Computed values

Q: What does GGA-PBEsol give for BaFeCoP2 in I-4m2, No. 119?
A: The atomic volume is 17.1 Å³ per atom.

Task: estimate the GGA-PBEsol result for Ti2Cr2CN in Imma, No. 74.
Answer: atomic volume 10.4 Å³ per atom

Q: What does GGA-PBEsol give for Ba4PBiO in I4mm, No. 107?
A: The atomic volume is 33.8 Å³ per atom.

Q: What does GGA-PBEsol give for TiCo2P2 in P-3m1, No. 164?
A: The atomic volume is 12.6 Å³ per atom.

Task: estimate the PET-OMat-S+D3(BJ) (machine-learned potential) result for Mg3BeTe4 in P-43m, No. 215.
Answer: atomic volume 29.9 Å³ per atom

Task: estimate the PET-OMAD-S+D3(BJ) (machine-learned potential) result for InAl3As4 in Pmm2, No. 25.
Answer: atomic volume 23.4 Å³ per atom

Q: What does LDA+U give for Cd2Zn2SSe3 in R3m, No. 160?
A: The atomic volume is 23.3 Å³ per atom.

Q: What does HISS give for Cu2Si in Fm-3m?
A: The atomic volume is 14.0 Å³ per atom.

Task: estimate the GGA-PBEsol result for Li2CaZnSb2 in P-4m2.
Answer: atomic volume 25.1 Å³ per atom

Q: What does GGA-PBEsol give for GeSn2SiO8 in Cmm2, No. 35?
A: The atomic volume is 10.3 Å³ per atom.

Q: What does HSE give for BaCuGe3 in Fmm2?
A: The atomic volume is 21.3 Å³ per atom.

Task: estimate the r²SCAN result for HfAu2 in I4/mmm, No. 139.
Answer: atomic volume 18.3 Å³ per atom